PBE gives zinc-blende Sn0.5Ge0.5 (pressure: 4 GPa) (remark: doubtful) a DOS within ~0.2 eV of EF of 0.019 states/eV per atom.

PBE gives La2VMoN4 (P-6m2) (keeping the La2TiMoN4 lattice) a DOS within ~0.2 eV of EF of 0.426 states/eV per atom.

PBE gives SmKO2 (P63/mmc) a DOS within ~0.2 eV of EF of 1.297 states/eV per atom, a spin polarization near EF of 94.62 % and a maximum spin magnetic moment on a single atom of 5.048 μ_B.

r2SCAN+rVV10 gives Ge2VSbSe5 (P3m1) a DOS within ~0.2 eV of EF of 0.325 states/eV per atom, a spin polarization near EF of 91.35 % and a maximum spin magnetic moment on a single atom of 2.164 μ_B.

LDA (VWN) predicts that CoCuAl2 (P4/mmm) has a DOS within ~0.2 eV of EF of 0.527 states/eV per atom, an average band velocity magnitude at EF of 4.297 10⁵ m/s and a maximum spin magnetic moment on a single atom of 0.000 μ_B.

MS2 predicts that CrSi2-type tantalum digermanide (+2.25% equibiaxial strain in (0001), other strain components zero) has a DOS within ~0.2 eV of EF of 0.371 states/eV per atom.

PBE predicts that MnCoNi6 (P4/mmm) (+1.5% shear, axes [100] and [001]) has a DOS within ~0.2 eV of EF of 1.171 states/eV per atom, a spin polarization near EF of -64.24 %, a maximum spin magnetic moment on a single atom of 3.389 μ_B, an E(ε) − E(0) of 1.024 meV per atom and a shearing stress of 1.949 GPa.

PBEsol gives an atomically thin sheet of SnCuO2 (remark: doubtful) a DOS within ~0.2 eV of EF of 0.281 states/eV per atom.